| compound | case | theory | remark | result |
|---|---|---|---|---|
| elementary step SiCl3OH* + * → SiCl3* + OH* on tetragonal WSi2(112) with Si termination | - | harmonic transition-state theory on r2SCAN+rVV10//rev-vdW-DF2 | the same calculation in rev-vdW-DF2 missed its lab check on barriers; the saddle is mainly another motion than the bond's breaking | log10 kf(200 °C) in s⁻¹ 3.5; log10 kf(300 °C) in s⁻¹ 5.0; log10 kf(400 °C) in s⁻¹ 6.0; log10 of the reverse rate constant in s⁻¹ at 300 °C, per site at unit coverages -5.2; reactive sticking coefficient at 300 °C (log10) -7.1 |
| SiCl2N(CH3)2(ads) → N(CH3)2(ads) + SiCl2(ads) on NbSi2(10-12) with Si termination | - | harmonic transition-state theory on r2SCAN+rVV10//rev-vdW-DF2 | the same calculation in rev-vdW-DF2 missed its lab check on barriers | log10 kf(200 °C) in s⁻¹ 6.8; log10 kf(300 °C) in s⁻¹ 8.0; log10 kf(400 °C) in s⁻¹ 8.9; log10 of the reverse rate constant in s⁻¹ at 300 °C, per site at unit coverages 9.1 |
| COOH(ads) → CO(ads) + OH(ads) on NiSi2(111) with Si termination | - | harmonic transition-state theory on r2SCAN+rVV10//rev-vdW-DF2 | the same calculation in rev-vdW-DF2 missed its lab check on barriers | log10 kf(200 °C) in s⁻¹ 5.2; log10 kf(300 °C) in s⁻¹ 6.4; log10 kf(400 °C) in s⁻¹ 7.4; log10 of the reverse rate constant in s⁻¹ at 300 °C, per site at unit coverages 1.2 |
| COH* → OH* + C* on Al/Co-terminated CoAl(110) | - | harmonic transition-state theory on RPBE//rev-vdW-DF2 | - | log10 kf(200 °C) in s⁻¹ 1.9; log10 kf(300 °C) in s⁻¹ 3.8; log10 kf(400 °C) in s⁻¹ 5.1; log10 of the reverse rate constant in s⁻¹ at 300 °C, per site at unit coverages 5.0 |
| bond scission of adsorbed CH2CH that gives CH2C* and H* on ruthenium (10-15) | - | harmonic transition-state theory on r2SCAN+rVV10//rev-vdW-DF2 | the same calculation in rev-vdW-DF2 missed its lab check on barriers | log10 kf(200 °C) in s⁻¹ 9.6; log10 kf(300 °C) in s⁻¹ 10.3; log10 kf(400 °C) in s⁻¹ 10.8; log10 of the reverse rate constant in s⁻¹ at 300 °C, per site at unit coverages 3.5 |
| dissociation step *CHNH → *CH + *NH on the (110) facet of W | - | harmonic transition-state theory on r2SCAN+rVV10//rev-vdW-DF2 | the same calculation in rev-vdW-DF2 missed its lab check on barriers | log10 kf(200 °C) in s⁻¹ 7.4; log10 kf(300 °C) in s⁻¹ 8.4; log10 kf(400 °C) in s⁻¹ 9.1; log10 of the reverse rate constant in s⁻¹ at 300 °C, per site at unit coverages -5.3 |
| the reaction SiCl* → Cl* + Si* on Si-terminated tetragonal MoSi2(112) precovered with 4.8 Si per nm² | 1.24 nm² cell | harmonic transition-state theory on RPBE//rev-vdW-DF2 | the barrier may be far too high, as the path may not begin at the reactant's lowest pose; the surface itself rearranges; a lower path, on which other bonds change too, may exist | log10 kf(200 °C) in s⁻¹ 0.1; log10 kf(300 °C) in s⁻¹ 2.3; log10 kf(400 °C) in s⁻¹ 3.9 |
| reaction CuCl* + Al* → AlCl* + Cu* on Al-terminated θ-CuAl2(001) | - | harmonic transition-state theory on optB88-vdW//rev-vdW-DF2 | the same calculation in rev-vdW-DF2 missed its lab check on barriers; the saddle is only one stage's, and another may be higher; DFT didn't follow the whole path | log10 of the forward rate constant in s⁻¹ at 200 °C, per site at unit coverages 6.9; log10 of the forward rate constant in s⁻¹ at 300 °C, per site at unit coverages 7.9; log10 of the forward rate constant in s⁻¹ at 400 °C, per site at unit coverages 8.7 |
| cleavage of iodine from surface-bound AlH(CH3)I, with AlH(CH3) and I both staying adsorbed, on Al3Ta(110) terminated by aluminum | - | harmonic transition-state theory on RPBE//rev-vdW-DF2 | - | log10 kf(200 °C) in s⁻¹ 8.2; log10 kf(300 °C) in s⁻¹ 8.9; log10 kf(400 °C) in s⁻¹ 9.3; log10 of the reverse rate constant in s⁻¹ at 300 °C, per site at unit coverages 10.2; reactive sticking coefficient at 300 °C (log10) 0.0 |
| the reaction CH3O* → CH3* + O* on Rh(111) | - | harmonic transition-state theory on r2SCAN+rVV10//rev-vdW-DF2 | the same calculation in rev-vdW-DF2 missed its lab check on barriers; the slab's lower magnetic state isn't used | log10 kf(200 °C) in s⁻¹ -1.4; log10 kf(300 °C) in s⁻¹ 1.1; log10 kf(400 °C) in s⁻¹ 2.9; log10 of the reverse rate constant in s⁻¹ at 300 °C, per site at unit coverages -3.3 |
| the reaction CH2CCHCCH2* → CH2CCHCCH* + H* on Ni/Si-terminated NiSi(111) | - | harmonic transition-state theory on optB88-vdW//rev-vdW-DF2 | the same calculation in rev-vdW-DF2 missed its lab check on barriers; the surface itself rearranges | log10 kf(200 °C) in s⁻¹ 0.3; log10 kf(300 °C) in s⁻¹ 2.5; log10 kf(400 °C) in s⁻¹ 4.1; log10 of the reverse rate constant in s⁻¹ at 300 °C, per site at unit coverages -0.8 |
| elementary step Co(CH2CHCH2)(CO)* → Co(CO)* + CH2CHCH2* on CoSi(100) with mixed Co/Si termination | - | harmonic transition-state theory on optB88-vdW//rev-vdW-DF2 | the same calculation in rev-vdW-DF2 missed its lab check on barriers; the saddle has no imaginary mode on a rigid slab | log10 kf(200 °C) in s⁻¹ 3.7; log10 kf(300 °C) in s⁻¹ 5.4; log10 kf(400 °C) in s⁻¹ 6.7; log10 of the reverse rate constant in s⁻¹ at 300 °C, per site at unit coverages 7.8 |
| the reaction NH* → H* + N* on Al/Sc-terminated Al3Sc(111) | - | harmonic transition-state theory on RPBE//rev-vdW-DF2 | - | log10 kf(200 °C) in s⁻¹ -4.3; log10 kf(300 °C) in s⁻¹ -1.3; log10 kf(400 °C) in s⁻¹ 0.9; log10 of the reverse rate constant in s⁻¹ at 300 °C, per site at unit coverages 2.3 |
| Mo(NH3)Br2(ad) → Mo(NH2)Br2(ad) + H(ad) on β-Mo2N(001) (Mo/N-terminated) | - | harmonic transition-state theory on rev-vdW-DF2 | this method missed its lab check on barriers; the barrier may be too low, as DFT didn't follow the whole path | log10 kf(200 °C) in s⁻¹ 2.8; log10 kf(300 °C) in s⁻¹ 4.5; log10 kf(400 °C) in s⁻¹ 5.7; log10 of the reverse rate constant in s⁻¹ at 300 °C, per site at unit coverages 0.8 |
| SiIN(CH3)2(ads) → N(CH3)2(ads) + SiI(ads) on C54-phase TiSi2(111) with Si termination | - | harmonic transition-state theory on optB88-vdW//rev-vdW-DF2 | the same calculation in rev-vdW-DF2 missed its lab check on barriers | log10 kf(200 °C) in s⁻¹ 6.7; log10 kf(300 °C) in s⁻¹ 7.8; log10 kf(400 °C) in s⁻¹ 8.5 |
| the reaction Al(C2H5)2(Cp)* → Al(C2H5)2* + (Cp)* on Al/Ir-terminated IrAl(110) | - | harmonic transition-state theory on rev-vdW-DF2 | this method missed its lab check on barriers | log10 kf(200 °C) in s⁻¹ 6.7; log10 kf(300 °C) in s⁻¹ 8.2; log10 kf(400 °C) in s⁻¹ 9.2; log10 of the reverse rate constant in s⁻¹ at 300 °C, per site at unit coverages 8.8; reactive sticking coefficient at 300 °C (log10) 0.0 |